Computed values

CH3NH* → CH2NH* + H* on the Sc/Si-terminated ScSi(010) surface (lattice constants c < a < b) by optB88-vdW//rev-vdW-DF2 (remark: not checked against measurements) → surface reaction energy ΔE, each adsorbate in its own cell 0.58 eV
reaction Ir(acac)2* + O* → Ir(acac)* + CH3C(O)2CHC(CH3)O* on Ir(111), acac: acetylacetonate by r²SCAN+rVV10//rev-vdW-DF2 (remark: this method puts whole depositions too far uphill) → surface reaction energy ΔE, each adsorbate in its own cell 0.00 eV
CH2CCHCCH* dissociation to CH2CCHCC* + H* on the NiAl(110) surface exposing both Al and Ni by r²SCAN+rVV10//rev-vdW-DF2 (remark: not checked against measurements) → surface reaction energy ΔE, each adsorbate in its own cell 0.12 eV
amorphous HfO2 with 6.7 OH per nm², reaction SiH4 → SiH3* + H*, 1.19 nm² cell by rev-vdW-DF2//r²SCAN+rVV10 (remark: not checked against measurements; one patch of a glass that a learned potential made; other bonds change too) → reaction energy from the separated reactants to the adsorbed products 0.45 eV
bond scission CH3OH(a) → CH2OH(a) + H(a) on Mo(110) with an ethylbenzene adlayer of 1.7 molecules/nm², 1.75 nm² cell, PhEt: ethylbenzene by rev-vdW-DF2 (remark: not checked against measurements; the search may have missed a lower arrangement of the layer) → surface reaction energy ΔE, each adsorbate in its own cell -0.64 eV
the reaction CFCOH* → CFCO* + H* on Rh(211) by r²SCAN+rVV10//rev-vdW-DF2 (remark: not checked against measurements; the slab's lower magnetic state isn't used) → surface reaction energy ΔE, each adsorbate in its own cell -0.37 eV
cleavage of hydrogen from surface-bound CH3CH2CH2, with CH3CHCH2 and H both staying adsorbed, on θ-CuAl2(001) terminated by aluminum by rev-vdW-DF2 (remark: not checked against measurements) → surface reaction energy ΔE, each adsorbate in its own cell 0.22 eV
bare Ge(001)-2×1 surface, reaction AsH3(g) → AsH2* + H* (dissociative adsorption; AsH2 goes to the Ge atom and H to the Sn atom) at neighbouring atoms of two dimers in one row (bare Ge and bare Sn), cell cross-section 2.56 nm² parallel to the surface by HSE06-D3(BJ)//r²SCAN+rVV10 (remark: not checked against measurements) → product energy referenced to the separated reactants -1.20 eV
hydroxylated (-111) surface of monoclinic ZrO2, with 4.5 bridging OH groups per nm², reaction O-H* + MoCl5 → O-MoCl4* + HCl at a full inhibitor layer of acetic acid (bound by AcOH + OH* → C2H3O2* + H2O; 4.5 per nm²), less one molecule per cell,, cell footprint 1.33 nm² by rev-vdW-DF2//r²SCAN+rVV10 (remark: not checked against measurements) → reaction energy from the separated reactants to the adsorbed products -1.10 eV, overall energy change of reaction from isolated reactants to isolated products -0.88 eV
scission of chemisorbed SiFI2 into adsorbed SiI2 and adsorbed F on CsCl-type RuSi(110) with Ru/Si termination by optB88-vdW//rev-vdW-DF2 (remark: not checked against measurements) → surface reaction energy ΔE, each adsorbate in its own cell 0.97 eV
H-covered 4H-SiC(0001) with bilayer steps, apart from the reacting sites, reaction H(g) + SiH2Cl* → SiH2* + HCl(g) (abstraction by a radical) at a surface C atom at a step's edge, neighbouring C capped by H, 2.62 nm² simulation cell by r²SCAN+rVV10 (remark: not checked against measurements; other bonds change too) → reaction energy after desorption of the gaseous product, relative to the separated reactants -0.22 eV
Ru (0001), bare, reaction C2H5O* + H2 → EtOH + H* at a full inhibitor layer of ethanol (bound by EtOH → C2H5O* + ½ H2; 5.7 per nm²), cell footprint 1.57 nm² by RPBE//r²SCAN+rVV10 (remark: r2SCAN+rVV10 missed its lab check on layers' densities and losses) → reaction energy from the separated reactants to the adsorbed products -0.38 eV, overall energy change of reaction from isolated reactants to isolated products -1.15 eV, energy of desorption of the volatile product -0.77 eV
GaN(0001), with three Cl for every four top Ga atoms, etch step *GaCl2 + HF(g) → *GaCl2-F + H (on 1 N) (HF splitting its H-F bond), simulation cell with a 1.05 nm² cross-section parallel to the surface by ωB97M-V//r²SCAN+rVV10 (remark: not checked against measurements; other bonds change too; the polar slab has an unscreened field; the product isn't quite the equation's) → energy of reaction, separated reactants to product 0.47 eV
bare W(110), reaction SiH2I2 → SiH2I* + I* at a full inhibitor layer of aniline (bound by aniline → C6H6N* + ½ H2; 2.0 per nm²), less one molecule per cell,, 1.48 nm² cell by optB88-vdW//r²SCAN+rVV10 (remark: not checked against measurements; other bonds change too) → reaction energy from the separated reactants to the adsorbed products -4.59 eV
model SiOCH: methylated a-SiO2, 2.8 Si-CH3 nm⁻², 1.4 OH nm⁻², reaction O-H* + HfCpCl3 → O-HfCl3* + CpH (HfCpCl3 = trichloro(cyclopentadienyl)hafnium), cell footprint 1.45 nm² by HSE06-D3(BJ)//r²SCAN+rVV10 (remark: not checked against measurements; one patch of a glass that a learned potential made; the slab may have a lower form) → reaction energy from the separated reactants to the adsorbed products -0.87 eV, overall energy change of reaction from isolated reactants to isolated products -0.20 eV, reaction energy from the separated reactants to the separated products, with the surface annealed -0.33 eV, energy of desorption of the volatile product 0.68 eV
amorphous Si3N4 with 4.3×10¹⁴ cm⁻² NH2 and 4.3×10¹⁴ cm⁻² NH, reaction RuCpEt(CO)2 → Ru(C5H5)Et(CO)* + CO (RuCpEt(CO)2 = dicarbonyl(cyclopentadienyl)(ethyl)ruthenium), cell footprint 1.16 nm² by ωB97M-V//r²SCAN+rVV10 (remark: not checked against measurements; its edge-sharing tetrahedra may be unusually reactive; one patch of a glass that a learned potential made; the slab has a lower form) → reaction energy from the separated reactants to the adsorbed products 0.01 eV, overall energy change of reaction from isolated reactants to isolated products 0.30 eV, energy of desorption of the volatile product 0.29 eV
amorphous Al2O3 surface with an OH density of 7.2 nm⁻², reaction [C6H6N]* + MoOF4 → F* + [C6H6N]MoOF3 at a full inhibitor layer of aniline (bound by aniline + OH* → C6H6N* + H2O; 4.5 per nm²), cell footprint 1.11 nm² by optB88-vdW//r²SCAN+rVV10 (remark: not checked against measurements; in the adsorbed product the ligand only bridges to the surface; one patch of a glass that a learned potential made; the slab has a lower form) → reaction energy from the separated reactants to the adsorbed products -0.54 eV
H-Si(111) surface with each top Si atom singly terminated, etch step (*Si)Si(OH)3 → *Si(OH) + Si(OH)2(g) (Si(OH)2 leaving), computational cell spanning 1.15 nm² in the surface plane by HSE06-D3(BJ)//r²SCAN+rVV10 with a ωB97M-V cluster correction (remark: r2SCAN+rVV10 missed its lab check on desorption) → ΔE_rxn (to separated products) 2.06 eV
reaction Al(dmap)(CH3)2* → Al(dmap)(CH3)* + CH3* on Cu(111), dmap: 1-dimethylamino-2-propoxide by r²SCAN+rVV10//rev-vdW-DF2 (remark: this method puts whole depositions too far uphill) → surface reaction energy ΔE, each adsorbate in its own cell -0.13 eV
CH3N(C)CH2C(CH2)O* + O* -> CH3N(C)CH2C(CH)O* + OH* on Ni (111) by optB88-vdW//rev-vdW-DF2 (remark: not checked against measurements) → surface reaction energy ΔE, each adsorbate in its own cell 0.27 eV
otherwise H-covered Ge(110), reaction SnH3* → SnH* + H2(g) (elimination from an adsorbed fragment; the group's H leaves with one of its own H atoms) at two bonded surface atoms (Ge-SnH3 and Ge-H), 1.36 nm² cell by r²SCAN+rVV10 (remark: not checked against measurements; the surface rearranged as it relaxed) → ΔE_rxn (separated products) 0.48 eV, reaction energy to the adsorbed products, before desorption 0.40 eV, energy required to desorb the gaseous product 0.07 eV
Co(CO)_ads → Co_ads + CO_ads on cobalt (0001) by optB88-vdW//rev-vdW-DF2 (remark: this method puts whole depositions too far uphill) → surface reaction energy ΔE, each adsorbate in its own cell -0.10 eV
H atom transfer from adsorbed CH3CH(CH3)NCHC to the Si-terminated CoSi2(111) surface, leaving CH3C(CH3)NCHC* by RPBE//rev-vdW-DF2 (remark: not checked against measurements) → surface reaction energy ΔE, each adsorbate in its own cell 0.38 eV
elementary step Mo(NH3)I* → Mo(NH2)I* + H* on β-Mo2N(001) (Mo/N termination) by optB88-vdW//rev-vdW-DF2 (remark: this method puts whole depositions too far uphill; the program warned about an electronic state) → surface reaction energy ΔE, each adsorbate in its own cell -0.95 eV